Computed values

1. rhombohedral Mn₂Sn(PO₄)₃ in R-3c, #167: r²SCAN+U maximum ρλ over the transport axes 170 ×10⁻¹⁶ Ω m², degree of spin polarization of the current 100 %